DFT results

In2O3 with an amorphous structure, O atom (bonded to 4 In; 3.65 Å from the defect) at an O vacancy (charge 0; the missing O was bonded to 3 In; nearest metals In at 1.9 Å, In at 2.0 Å, In at 2.3 Å, In at 2.5 Å and In at 3.4 Å) by r²SCAN (remark: not checked against measurements; a learned potential made the glass; it may ionize in a larger cell; includes a lasting rearrangement of the glass; with the core hole its sign may differ) → initial-state O 1s binding-energy shift (relative to its element's mean in the defect-free film) 0.44 eV, initial-state O 1s binding-energy shift (relative to the same atom without the defect) 0.20 eV